When a Ga atom (with a share of the trapped electrons; neighbours O at 1.87 and 1.92 Å; H at 1.69 Å; nearest metal Ga at 2.47 Å; 1.69 Å from the defect) at an O vacancy with one H 2.8 Å away (charge -1; as H on metal; the missing O was bonded to 3 Ga; the metals nearest to the vacant site are Ga at 1.5 Å, Ga at 1.7 Å, Ga at 2.2 Å, Ga at 3.2 Å and Ga at 3.3 Å) in amorphous In-Ga oxide (In:Ga = 1:5) is calculated with DFT-r2SCAN (remark: not checked against measurements; a learned potential made the glass; metals trap two of the electrons, and in HSE06 such forms are almost never as stable as charge +1; without the cell's charged background, about 0.2 eV higher per unit of positive charge; with the core hole its sign may differ), the initial-state Ga 1s core-level binding energy shift relative to the Ga average in the defect-free film is 0.13 eV and the defect-induced initial-state shift in the Ga 1s binding energy of the same atom is 0.05 eV. We ran DFT-r2SCAN on a Ga atom (bonded to 4 O; 3.45 Å from the defect) at interstitial H (charge -1; as a hydroxyl; nearest metals Ga at 2.4 Å, Ga at 2.5 Å, In at 2.6 Å, Ga at 2.7 Å and In at 2.9 Å) in amorphous 2:3:1 indium-gallium-zinc oxide (remark: not checked against measurements; a learned potential made the glass; it may ionize in a larger cell; metals trap two of the electrons, and in HSE06 such forms are almost never as stable as charge +1; without the cell's charged background, about 0.2 eV higher per unit of positive charge; with the core hole its sign may differ) and found that its initial-state Ga 1s core-level binding energy shift relative to the Ga average in the defect-free film is 0.55 eV and its defect-induced initial-state shift in the Ga 1s binding energy of the same atom is 0.01 eV. When a Ga atom (bonded to 4 O; 2.88 Å from the defect) at interstitial H (charge -1; as H on metal; nearest metals Ga at 1.5 Å, Zn at 2.4 Å, Ga at 2.5 Å, Ga at 2.9 Å and Ga at 3.3 Å) in amorphous oxide of Ga and Zn in the atomic ratio 2:1 is calculated with DFT-r2SCAN (remark: not checked against measurements; a learned potential made the glass; usually not the lowest form at this charge; without the cell's charged background, about 0.2 eV higher per unit of positive charge; with the core hole its sign may differ), the initial-state Ga 1s core-level binding energy shift relative to the Ga average in the defect-free film is -0.49 eV and the defect-induced initial-state shift in the Ga 1s binding energy of the same atom is -0.57 eV. We ran DFT-r2SCAN on a Ga atom (bonded to 4 O; 3.30 Å from the defect) at an O vacancy holding two H (charge 0; as two H on metals; the missing O was bonded to 2 Ga and 1 Zn; nearest metals Zn at 1.7 Å, Ga at 2.3 Å, Ga at 2.3 Å, Zn at 3.4 Å and Ga at 3.4 Å) in amorphous oxide of Ga and Zn in the atomic ratio 1:2 (remark: not checked against measurements; a learned potential made the glass; with the core hole its sign may differ) and found that its initial-state Ga 1s core-level binding energy shift relative to the Ga average in the defect-free film is 0.44 eV and its defect-induced initial-state shift in the Ga 1s binding energy of the same atom is 0.09 eV. When a Ga atom (neighbours O at 1.88, 1.91, 1.92, 1.92 and 1.98 Å; nearest metal Ga at 2.90 Å) in amorphous 1:4:1 indium-gallium-zinc oxide (defect-free, quenched sample 4) is calculated with DFT-r2SCAN (remark: not checked against measurements; a learned potential made the glass), the initial-state Ga 1s core-level binding energy shift relative to the Ga average in the defect-free film is 0.16 eV. When a Ga atom (bonded to 5 O; 2.72 Å from the defect) at interstitial H (charge +1; as a hydroxyl; nearest metals In at 2.5 Å, In at 2.5 Å, In at 2.7 Å, Ga at 2.7 Å and Ga at 2.7 Å) in amorphous oxide of In and Ga in the atomic ratio 1:2 is calculated with DFT-r2SCAN (remark: not checked against measurements; a learned potential made the glass; without the cell's charged background, about 0.2 eV higher per unit of positive charge; with the core hole its sign may differ), the initial-state Ga 1s core-level binding energy shift relative to the Ga average in the defect-free film is -0.05 eV and the defect-induced initial-state shift in the Ga 1s binding energy of the same atom is 0.27 eV. When a Ga atom (bonded to 5 O; 2.54 Å from the defect) at interstitial H (charge +1; as a hydroxyl; nearest metals Zn at 2.5 Å, Ga at 2.5 Å, Zn at 2.5 Å, In at 2.7 Å and In at 2.7 Å) in amorphous 2:1:2 indium-gallium-zinc oxide is calculated with DFT-r2SCAN (remark: not checked against measurements; a learned potential made the glass; includes a lasting rearrangement of the glass; without the cell's charged background, about 0.2 eV higher per unit of positive charge; with the core hole its sign may differ), the initial-state Ga 1s core-level binding energy shift relative to the Ga average in the defect-free film is -0.19 eV and the defect-induced initial-state shift in the Ga 1s binding energy of the same atom is 0.16 eV. When a Ga atom (bonded to 4 O; 3.22 Å from the defect) at an O vacancy holding two H (charge 0; as two H on metals; the missing O was bonded to 1 Ga and 3 Zn; nearest metals Zn at 1.7 Å, Zn at 2.0 Å, Ga at 2.3 Å, Zn at 2.9 Å and Ga at 3.2 Å) in amorphous In-Ga-Zn oxide (In:Ga:Zn = 1:3:2) is calculated with DFT-r2SCAN (remark: not checked against measurements; a learned potential made the glass; with the core hole its sign may differ), the initial-state Ga 1s core-level binding energy shift relative to the Ga average in the defect-free film is 0.21 eV and the defect-induced initial-state shift in the Ga 1s binding energy of the same atom is 0.09 eV. When a Ga atom (bonded to 5 O; 3.39 Å from the defect) at an O vacancy (charge +2; the missing O was bonded to 3 In and 1 Zn; nearest metals In at 2.3 Å, In at 2.3 Å, In at 2.4 Å, Zn at 2.8 Å and Zn at 3.3 Å) in amorphous 2:1:3 indium-gallium-zinc oxide is calculated with DFT-r2SCAN (remark: not checked against measurements; a learned potential made the glass; without the cell's charged background, about 0.2 eV higher per unit of positive charge; with the core hole its sign may differ), the initial-state Ga 1s core-level binding energy shift relative to the Ga average in the defect-free film is 0.05 eV and the defect-induced initial-state shift in the Ga 1s binding energy of the same atom is -0.13 eV. We ran DFT-r2SCAN on a Ga atom (bonded to 6 O; to 5 O without the defect; 2.45 Å from the defect) at an O vacancy holding two H (charge +2; as one H on metal and a hydroxyl; the missing O was bonded to 2 In and 1 Ga; nearest metals Ga at 1.7 Å, In at 2.3 Å, In at 2.9 Å, In at 3.3 Å and Zn at 3.4 Å) in amorphous 3:1:1 indium-gallium-zinc oxide (remark: not checked against measurements; a learned potential made the glass; includes a lasting rearrangement of the glass; without the cell's charged background, about 0.2 eV higher per unit of positive charge; with the core hole its sign may differ) and found that its initial-state Ga 1s core-level binding energy shift relative to the Ga average in the defect-free film is 0.30 eV and its defect-induced initial-state shift in the Ga 1s binding energy of the same atom is 0.28 eV. When a Ga atom (bonded to 4 O; 3.46 Å from the defect) at an O vacancy (charge 0; the missing O was bonded to 4 Ga; nearest metals Ga at 1.2 Å, Ga at 1.7 Å, Ga at 2.2 Å, Ga at 2.5 Å and Ga at 3.5 Å) in Ga₂O₃ (amorphous) is calculated with DFT-r2SCAN (remark: not checked against measurements; a learned potential made the glass; with the core hole its sign may differ), the initial-state Ga 1s core-level binding energy shift relative to the Ga average in the defect-free film is 0.03 eV and the defect-induced initial-state shift in the Ga 1s binding energy of the same atom is -0.12 eV. When a Ga atom (bonded to 4 O; 3.92 Å from the defect) at interstitial H (charge -1; as a hydroxyl; nearest metals Ga at 2.5 Å, In at 2.7 Å, In at 2.9 Å, In at 2.9 Å and In at 3.0 Å) in amorphous 3:2:1 indium-gallium-zinc oxide is calculated with DFT-r2SCAN (remark: not checked against measurements; a learned potential made the glass; it may ionize in a larger cell; metals trap two of the electrons, and in HSE06 such forms are almost never as stable as charge +1; includes a lasting rearrangement of the glass; without the cell's charged background, about 0.2 eV higher per unit of positive charge; with the core hole its sign may differ), the initial-state Ga 1s core-level binding energy shift relative to the Ga average in the defect-free film is -0.16 eV and the defect-induced initial-state shift in the Ga 1s binding energy of the same atom is -0.06 eV. When a Ga atom (bonded to 4 O; 2.39 Å from the defect) at interstitial H (charge -1; as a hydroxyl; nearest metals Ga at 2.4 Å, Zn at 2.5 Å, Zn at 2.5 Å, Ga at 2.6 Å and Ga at 2.7 Å) in amorphous oxide of Ga and Zn in the atomic ratio 5:1 is calculated with DFT-r2SCAN (remark: not checked against measurements; a learned potential made the glass; metals trap two of the electrons; includes a lasting rearrangement of the glass; without the cell's charged background, about 0.2 eV higher per unit of positive charge; with the core hole its sign may differ), the initial-state Ga 1s core-level binding energy shift relative to the Ga average in the defect-free film is -0.14 eV and the defect-induced initial-state shift in the Ga 1s binding energy of the same atom is 0.66 eV. We ran DFT-r2SCAN on a Ga atom (bonded to 6 O; 3.08 Å from the defect) at interstitial H (charge -1; as a hydroxyl; nearest metals Ga at 2.5 Å, In at 2.5 Å, In at 2.7 Å, In at 2.7 Å and In at 2.8 Å) in amorphous oxide of In and Ga in the atomic ratio 1:1 (remark: not checked against measurements; a learned potential made the glass; it may ionize in a larger cell; metals trap two of the electrons, and in HSE06 such forms are almost never as stable as charge +1; includes a lasting rearrangement of the glass; without the cell's charged background, about 0.2 eV higher per unit of positive charge; with the core hole its sign may differ) and found that its initial-state Ga 1s core-level binding energy shift relative to the Ga average in the defect-free film is -0.12 eV and its defect-induced initial-state shift in the Ga 1s binding energy of the same atom is 0.34 eV. We ran DFT-r2SCAN on a Ga atom (bonded to 4 O; 3.52 Å from the defect) at interstitial H (charge +1; as a hydroxyl; nearest metals In at 2.5 Å, In at 2.7 Å, In at 2.9 Å, In at 3.0 Å and In at 3.1 Å) in amorphous oxide of In and Ga in the atomic ratio 3:1 (remark: not checked against measurements; a learned potential made the glass; without the cell's charged background, about 0.2 eV higher per unit of positive charge; with the core hole its sign may differ) and found that its initial-state Ga 1s core-level binding energy shift relative to the Ga average in the defect-free film is -0.07 eV and its defect-induced initial-state shift in the Ga 1s binding energy of the same atom is 0.10 eV. We ran DFT-r2SCAN on a Ga atom (neighbours O at 1.82, 1.84, 1.88 and 1.88 Å; nearest metal Ga at 3.08 Å) in amorphous InGaZnO4 (cooled at 3 K/ps) (defect-free, quenched sample 6) (remark: not checked against measurements; a learned potential made the glass) and found that its initial-state Ga 1s core-level binding energy shift relative to the Ga average in the defect-free film is 0.15 eV.